| compound | symmetry | functional | result |
|---|---|---|---|
| IrPTe | P21/c, no. 14 | DFT-r2SCAN | nearest neighbours (Ir–P) 2.36 Å; nearest neighbours (P–Te) 2.56 Å |
| Y8PtZn2 | C2/m | DFT-r2SCAN | mean Bader charge (Y) 1.05 e; mean Bader charge (Pt) -3.32 e; mean Bader charge (Zn) -2.53 e |
| AlSeCl | C2/m, no. 12 | r2SCAN+rVV10 | distance to the next valence band 0.20 eV |
| C8H17N5O2 | P-1 | r2SCAN+rVV10 | electrons per atom (filled shells, C 2p) 2.6; band centre from the valence band top (filled shells, C 2p) -4.80 eV; electrons per atom (filled shells, H 1s) 0.6; band centre from the valence band top (filled shells, H 1s) -5.23 eV; electrons per atom (filled shells, O 2p) 4.8; band centre from the valence band top (filled shells, O 2p) -3.28 eV |
| ordered K0.75Na0.25Se | Immm, no. 71 | r2SCAN+rVV10 shifted to the HSE06 gap | refractive index at long wavelengths 1.95; electronic permittivity 3.81; refractive index at 589 nm 2.05; birefringence at long wavelengths 0.452; birefringence at 589 nm 0.585; onset of direct absorption at 1 per μm 2.20 eV |
| Sc2NiIn intermetallic | P4/mmm, no. 123 | DFT-r2SCAN | elastic constant (C11) 149 GPa; elastic constant (C12) 54.0 GPa; elastic constant (C13) 71.9 GPa; elastic constant (C33) 115 GPa; elastic constant (C44) 53.3 GPa; elastic constant (C66) 48.5 GPa |
| Zr8Cu3Ag intermetallic | P4/mmm, no. 123 | DFT-r2SCAN | plasma frequency 3.24 eV; rms Fermi velocity 3.72 ×10⁵ m/s; resistivity times mean free path 19.0 ×10⁻¹⁶ Ω m²; lowest plasma frequency 2.77 eV; highest plasma frequency 3.45 eV; resistivity times mean free path along best axis 15.8 ×10⁻¹⁶ Ω m² |
| TlAuCl4 | C2/c | DFT-HSE06 | calculated band gap 2.46 eV |
| KGdP2O7·2H2O | P21/c | DFT-r2SCAN | quadrupole coupling size (Gd) 230 MHz; highest NQR line (Gd) 117 MHz |
| CaGaSn2 | I4/mmm | DFT-r2SCAN | calculated band gap 0.00 eV |
| Hf3ZnAl2 intermetallic | P4/mmm, no. 123 | DFT-r2SCAN | mean Bader basin volume (Hf) 17.6 Å³; mean Bader basin volume (Zn) 18.6 Å³; mean Bader basin volume (Al) 19.2 Å³ |
| barium molybdenum nitride (Ba5Mo2N7) | P-1, no. 2 | DFT-r2SCAN | shear modulus 27.2 GPa; Young's modulus 71.2 GPa; Poisson ratio 0.31; density 5.68 g/cm³; hydrostatic bulk modulus 60.2 GPa; universal anisotropy index 0.33 |
| Ni21Si2B6 | Fm-3m, no. 225 | DFT-r2SCAN | formation energy -0.30 eV per atom |
| rubidium calcium fluoride (Rb3CaF6) | P-1, no. 2 | r2SCAN shifted to the HSE06 gap | refractive index at 589 nm (at 37° from b) 1.41; refractive index at 589 nm (at 51° from a) 1.42; refractive index at 589 nm (at 39° from a) 1.97 |
| sodium silver magnesium bromide (NaAgMg2Br6) | C2/c, no. 15 | r2SCAN+rVV10 | energy above hull 77 meV/atom; cohesive energy 3.08 eV/atom; density 3.76 g/cm³ |
| thorium sulfide (ThS3) | Cmcm, no. 63 | DFT-r2SCAN | r2SCAN gap without the coupling 1.96 eV |